Computed values

Q: What does optB88-vdW//rev-vdW-DF2 give for the elementary step CH$_{3}$C(CH$_{2}$)(CH$_{3}$)N* → CH$_{3}$C(CH$_{2}$)CH$_{3}$* + N* on B-covered Mo(110) with 23.2 preadsorbed B atoms per nm² (slab cell with a surface area of 1.12 nm²) (remark: the same calculation in rev-vdW-DF2 missed its lab check on clean surfaces' barriers)?
A: The E$_{TS}$ − E$_{IS}$, with the adsorbed reactant as initial state is 1.05 eV, the reverse activation energy relative to the separately adsorbed products is 1.33 eV and the transition-state energy relative to that on the clean surface, both referenced to the gas phase is 0.66 eV.

Q: What does PBEsol ΔSCF on r²SCAN+rVV10 geometries give for an O atom (bonded to C, and to Pd of the surface; accepting an H bond from O) of intact adsorbed acetylacetone (enol) on clean (111) surface of palladium (adsorption density 0.95 nm⁻²) (remark: not checked against measurements)?
A: The core-level O 1s binding-energy shift (relative to O bonded to C in gaseous Hacac, after adding the adsorbate-free surface's work function) is -1.51 eV.

Task: estimate the LAK on r²SCAN geometries result for an In atom (bonded to 6 O; 3.96 Å from the defect) at interstitial H (charge +1; as a hydroxyl; nearest metals In at 2.6 Å, In at 2.7 Å, In at 2.8 Å, In at 2.9 Å and In at 2.9 Å) in glassy In$_{2}$O$_{3}$ (remark: such values missed their lab check, which had only other elements; a learned potential made the glass).
Answer: ¹¹⁵In C_Q 212 MHz

Q: What does r²SCAN+rVV10 give for tetragonal (P42/nmc) ZrO$_{2}$ co-doped with 6.25 at.% Ge and 6.25 at.% Ti (cation basis) (fully relaxed, single Zr$_{28}$Ge$_{2}$Ti$_{2}$O$_{64}$ SQS) (remark: not checked against measurements)?
A: The shortest axis of the pseudocubic unit cell is 5.046 angstrom, the intermediate pseudocubic lattice parameter is 5.058 angstrom and the length of the longest pseudocubic cell edge is 5.230 angstrom.

Task: estimate the HSE06 result for a complex of an Y atom occupying a Hf lattice site and an O vacancy in zircon-type HfO$_{4}$Si (lowest-energy structure taken separately for each charge) (remark: not checked against measurements).
Answer: lowest principal value of the elastic dipole tensor for q = +1, E$_{F}$ = E$_{VBM}$ (positive = expansive) 5.7 eV, intermediate principal value of the force dipole tensor (elastic dipole, positive for dilation of the crystal) in the +1 charge state, E$_{F}$ at the valence band top 11.3 eV and P$_{max}$(q = +1, E$_{F}$ = E$_{VBM}$), largest eigenvalue of the elastic dipole tensor (positive = expansion) 19.7 eV

Task: estimate the r²SCAN on HSE06 geometries result for a complex of a C atom occupying an O lattice site and a La atom occupying a Hf lattice site in ferroelectric orthorhombic HfO$_{2}$ (charge 0, spin 1/2, on the O site with 4 Hf at a mean 2.18 Å, about C1 symmetry, nucleus: O with 1 C at 1.41 Å and 3 Hf at 2.27 to 2.32 Å, 1.41 Å from the atom with the most spin) (remark: the electron may be partly the host's own; in a test radical the isotropic part was over 25% off the all-electron value).
Answer: isotropic part of the ¹⁷O hyperfine tensor -25.9 MHz and uniaxial hyperfine constant b of the oxygen-17 nucleus (A∥ = a + 2b) -20.8 MHz

Q: What does optB86b-vdW on r²SCAN geometries give for Fe migration by the interstitial mechanism in Ti in P63/mmc (remark: the same calculation in r2SCAN missed its lab check)?
A: The E$_{saddle}$,max − E$_{sub}$ is 0.66 eV.

Task: estimate the PBE0-D3(BJ)/SMD//B3LYP-D4 result for acidic hydrolysis of Si(C$_{2}$H$_{5}$)(CH$_{3}$)$_{2}$-OSiH$_{3}$ at the Si-O bond by H$_{3}$O⁺ in water (cluster model of a silylated oxide or low-k film) (associative alternative to the lowest reaction path identified, at 1 M etchant with 3 more explicit waters) (remark: this method missed its lab check; probably too high, as the hydronium must stay beside the bond).
Answer: largest free energy barrier at 25 °C measured from the reactants or any preceding minimum 105.2 kJ/mol

Q: What does RPBE//rev-vdW-DF2 give for SiH2I adsorbed on Si-terminated Mo3Si(110) precovered with 8.9 Cl per nm² (1.35 nm² cell) (remark: the same calculation in rev-vdW-DF2 missed its lab check on clean surfaces; the layer rearranges into a higher form than its reference, and a lower one may exist; an adsorbed state may be short-lived)?
A: The ΔE$_{ads}$ relative to the clean surface (positive = weaker adsorption) is 2.27 eV.

Q: What does HSE06-D3(BJ)//r²SCAN+rVV10 give for the etch step (*O)3SiF + CF4(g) → (*O)2SiF2 + *OCF3 (CF4 breaking the Si-O back bond) on amorphous SiO2 with 4.1 F per nm² (at the Si that starts bonded to F at 1.56, O at 1.61, O at 1.62 and O at 1.64 Å, whose 1.64 Å bond breaks, 1.45 nm² cell) (remark: one edge is a state of the slab's back; one patch of a glass that a learned potential made; one site of one small amorphous model; the surface is metastable, as it has a lower form)?
A: The calculated HOMO–LUMO gap of the thin slab before the step, including surface states is 7.63 eV, the position of the slab's highest filled level prior to reaction, with the vacuum level set to zero is -9.82 eV, the E$_{LUMO}$ (slab, before reaction, vs. vacuum) is -2.19 eV, the calculated band gap of the thin slab at the transition state, including surface states is 3.46 eV and the calculated electronic gap of the thin slab model with surface-bound products, counting surface states is 7.74 eV.

Task: estimate the r²SCAN result for V_O near the a-SiO$_{2}$/β-Ga$_{2}$O$_{3}$(010) interface (0.4 Å into the amorphous SiO2 from interface 1, at a site bonded to 2 Ga + 1 Si, Fermi level at the VBM of β-Ga2O3, against O2 molecules) (remark: one site in one model; not checked against measurements).
Answer: E$_{f}$ (q = 0) 4.59 eV

Task: estimate the optB88-vdW//rev-vdW-DF2 result for the elementary step C$_{2}$H$_{6}$_ad → 2 CH$_{3}$_ad on Al-terminated Ni$_{2}$Al$_{3}$(10-11) (remark: not checked against measurements).
Answer: ΔE$_{rxn}$ (species adsorbed separately) -0.91 eV

Q: What does PBEsol give for Hf hopping between interstitial positions in C-type O$_{3}$Y$_{2}$ (path: the lowest for long-range travel, charge +2) (remark: not checked against measurements)?
A: The minimum eigenvalue of ΔP$_{ij}$ = P$_{ij}$(saddle) − ⟨P$_{ij}$(ground state)⟩, averaged over orientations, P being the elastic dipole tensor (positive for expansion) is -6.0 eV, the second-largest eigenvalue of the migration dipole tensor P$_{sad}$ − ⟨P$_{gs}$⟩, ground state averaged over its orientations, positive sign for dilation is 4.5 eV and the maximum eigenvalue of the elastic dipole difference P$_{saddle}$ − ⟨P$_{gs}$⟩, with ⟨ ⟩ the average over orientations (positive = expansive) is 15.9 eV.

Q: What does PBEsol ΔSCF on r²SCAN+rVV10 geometries give for an N atom (in a molecule with no bond to the surface; bonded to 2 C and Ta; N-C 1.45 to 1.46 Å, N-Ta 1.98 Å) of intact adsorbed Ta(NMe2)5 on β-Si3N4(0001) with 6.0 NH2 and 6.0 NH per nm² (coverage 0.67 per nm²) (remark: not checked against measurements)?
A: The core-level N 1s binding-energy shift (relative to N bonded to 2 C and Ta in gaseous Ta(NMe2)5, 1.45, 1.45 and 1.98 Å from its heavy neighbours) is -0.99 eV.

Q: What does TASK on r²SCAN geometries give for AlAs (F-43m) with Be on 3.12% of the Al sites (6.8×10²⁰ cm⁻³) (periodic array of neutral dopants, at the undoped r2SCAN lattice, no spin-orbit coupling) (remark: not checked against measurements)?
A: The folding-corrected band slope dE/dk at the Fermi surface relative to the undoped band's is 1, the unfolded-band spectral weight at k$_{F}$ is 96 %, the Be-projected weight of the band at E$_{F}$ is 1.1 % and the site-projected band weight at the Fermi surface (replaced atom, before doping) is 0.5 %.

Task: estimate the r²SCAN+rVV10 result for a Ti atom (in C9H21O3Ti; bonded to 3 O, and to 3 O of the surface) of the adsorbed product of the step O-H* + Ti(OiPr)4 → O-Ti(OiPr)3* + iPrOH on hydroxylated monoclinic ZrO$_{2}$(001) surface (7.5 bridging OH/nm²) (adsorption density 0.93 nm⁻²) (remark: the product may have lower forms).
Answer: d$_{min}$(Ti–O) 1.82 angstrom, length of the longest titanium–oxygen bond 1.94 angstrom, shortest Ti–O_surf bond distance 1.98 angstrom, max. Ti-O bond length (adsorbate-substrate) 2.17 angstrom and height relative to the topmost heavy atom of the surface before adsorption 0.9 angstrom